Crystal  Space group  System  Functional  Remark  Result
monoclinic HfO2  P21/c  Na on Hf's site, net spin 2 μB at charge +1 and 1 μB at charge 0  HISS  the same atoms are lower as another defect; one vibration describes it poorly; the host also self-traps holes; from an extrapolated curve; such barriers missed their lab check, and real ones can be far lower  hole capture barrier Eb (classical, CCD, initial charge state q = 0) 0.03 eV; non-radiative hole-capture barrier by Marcus theory, starting from charge state 0 0.04 eV
β-Si3N4  -  germanium-for-nitrogen substitution (Ge_N), on N bonded to 3 Si at 1.74 Å on average, magnetization 1 μB per cell at charge -2 and 0 μB per cell at charge -3  DD-r2SCAN  it has rearranged away from the named sites; one charge is never the lowest (negative U); such barriers missed their lab check, and real ones can be far lower  classical barrier for electron capture at charge state -2 (configuration-coordinate diagram) 0.04 eV; Marcus electron-capture barrier, q = -2 0.05 eV
diamond cubic Si  Fd-3m, no. 227  gallium–carbon defect pair (Ga_Si–C_i), total magnetic moment 1 μB for q = 0 and 0 μB for q = -1, metastable configuration at q = -1  HSE06  such barriers missed their lab check, and real ones can be far lower  classical barrier for electron capture at charge state 0 (configuration-coordinate diagram) 0.00 eV; Marcus electron-capture barrier, q = 0 0.00 eV
wurtzite GaN  -  copper-for-gallium substitution (Cu_Ga), total magnetic moment 3 μB for q = +1 and 2 μB for q = 0  HSE06  such barriers missed their lab check, and real ones can be far lower  hole capture barrier Eb (classical, CCD, initial charge state q = 0) 0.00 eV; non-radiative hole-capture barrier by Marcus theory, starting from charge state 0 0.00 eV
4H-SiC  -  molybdenum-for-silicon substitution (Mo_Si), at a cubic (k) Si lattice site, total spin moment 1 μB in the +1 charge state and 2 μB in the 0 charge state  HSE06  from an extrapolated curve; such barriers missed their lab check, and real ones can be far lower  hole capture barrier Eb (classical, CCD, initial charge state q = 0) 0.55 eV